DFT results

| crystal | space group | theory | result |
|---|---|---|---|
| Pa$_9$Sc(001) slab | P4/nmm | r²SCAN | specific surface energy 1.22 J m-2 |
| lanthanum oxide bromide | Cmcm | r2SCAN+D4 | formation enthalpy -3.30 eV atom⁻¹ |
| ThTeF$_2$ | I$\bar{4}$m2 | r2SCAN+D4 | formation enthalpy -3.27 eV atom⁻¹ |
| Σ = 5 (310) CSL boundary in Ag with Pt and Y segregants | - | VASP (PBEsol) | work per unit area to separate the interface into two free surfaces 2.33 J m-2; mean solute segregation energy -1.04 eV per solute; GB excess volume 1.80 angstrom |